First-principles data

At the HSE06 level, As at a substitutional site in cubic diamond (C) (charge 0, spin 1/2, about C3v symmetry, nucleus: C with 4 C at 1.52 to 1.56 Å, 2.55 Å from the atom with the most spin, mean of 3 alike) (remark: the cell is far too small for this state) shows an A(¹³C) principal value (smallest in magnitude) of 37.0 MHz, a principal ¹³C hyperfine coupling constant of intermediate magnitude of 37.7 MHz, a ¹³C hyperfine tensor eigenvalue with the largest absolute value of 37.7 MHz and a part of the ¹³C hyperfine constant a_iso due to core-electron spin polarization of 1.12 MHz. At the HSE06 level, Cl on C's site in 3C-SiC in F-43m (3C polytype, charge +2, spin 1/2, about Td symmetry, nucleus: C with 4 Si at 1.87 to 1.89 Å, 3.57 Å from the atom with the most spin, mean of 6 alike) (remark: the cell is far too small for this state) shows an A(¹³C) principal value (smallest in magnitude) of 18.3 MHz, a principal ¹³C hyperfine coupling constant of intermediate magnitude of 18.4 MHz, a ¹³C hyperfine tensor eigenvalue with the largest absolute value of 18.4 MHz and a part of the ¹³C hyperfine constant a_iso due to core-electron spin polarization of 0.59 MHz. At the HSE06 level, C at a substitutional site next to S at a substitutional site in Si (charge +1, spin 1/2, about C3v symmetry, nucleus: C with 3 Si at 1.91 Å, part of the defect and with the most spin) (remark: sensitive to the k-mesh; rough, as it's sensitive to the k-mesh) shows an A(¹³C) principal value (smallest in magnitude) of 23.3 MHz, a principal ¹³C hyperfine coupling constant of intermediate magnitude of 23.3 MHz, a ¹³C hyperfine tensor eigenvalue with the largest absolute value of 180 MHz and a part of the ¹³C hyperfine constant a_iso due to core-electron spin polarization of -62.8 MHz. At the HSE06 level, C at the O position in A-type La₂O₃ (charge -1, spin 1/2, on the O site with 6 La at a mean 2.73 Å, about D3d symmetry, nucleus: C with 6 La at 2.73 to 2.74 Å, part of the defect and with the most spin) shows an A(¹³C) principal value (smallest in magnitude) of -38.9 MHz, a principal ¹³C hyperfine coupling constant of intermediate magnitude of -38.9 MHz, a ¹³C hyperfine tensor eigenvalue with the largest absolute value of 127 MHz and a part of the ¹³C hyperfine constant a_iso due to core-electron spin polarization of -68.1 MHz. At the HSE06 level, C at the N position next to Ge at the Si position in beta-Si₃N₄ (charge 0, spin 1/2, on the N site with 3 Si at a mean 1.73 Å, about Cs symmetry, nucleus: C with 2 Si at 1.80 Å and 1 Ge at 1.86 Å, part of the defect and with the most spin) shows an A(¹³C) principal value (smallest in magnitude) of -3.16 MHz, a principal ¹³C hyperfine coupling constant of intermediate magnitude of -4.01 MHz, a ¹³C hyperfine tensor eigenvalue with the largest absolute value of 198 MHz and a part of the ¹³C hyperfine constant a_iso due to core-electron spin polarization of -77.3 MHz. According to HSE06, C at the O position in HfZrO₄ in Pc (polar orthorhombic phase, Hf and Zr in alternate (001) planes, charge +3, spin 1/2, on the O site with 2 Hf and 2 Zr at a mean 2.19 Å, about C1 symmetry, nucleus: C with 2 O at 1.38 to 1.39 Å, 1 Hf at 2.26 Å and 2 Zr at 2.32 to 2.74 Å, part of the defect and with the most spin) has an A(¹³C) principal value (smallest in magnitude) of 6.45 MHz, a principal ¹³C hyperfine coupling constant of intermediate magnitude of 10.4 MHz, a ¹³C hyperfine tensor eigenvalue with the largest absolute value of 198 MHz and a part of the ¹³C hyperfine constant a_iso due to core-electron spin polarization of -70.5 MHz. According to HSE06, C in an interstitial position in alpha-quartz SiO₂ (charge +1, spin 1/2, about C1 symmetry, nucleus: C with 1 O at 1.17 Å and 2 Si at 1.97 to 2.00 Å, part of the defect, 1.17 Å from the atom with the most spin) (remark: a lower, rearranged state exists) has an A(¹³C) principal value (smallest in magnitude) of -10.1 MHz, a principal ¹³C hyperfine coupling constant of intermediate magnitude of -84.7 MHz, a ¹³C hyperfine tensor eigenvalue with the largest absolute value of -97.4 MHz and a part of the ¹³C hyperfine constant a_iso due to core-electron spin polarization of -23.9 MHz.